First-principles data

bare Ru(0001), surface Ru atom (bonded to 9 Ru, and to W of the adsorbate; level with the adsorbate-free surface's top heavy atom) beside the adsorbed product of the step W(CO)6 → W(CO)5* + CO*, coverage 0.99 per nm² / r2SCAN on r2SCAN+rVV10 geometries (remark: the product may have lower forms) / net Bader charge of the ruthenium atom in the ground state -0.01 e / Bader charge on core-ionised Ru, counting the hole's positive charge -0.28 e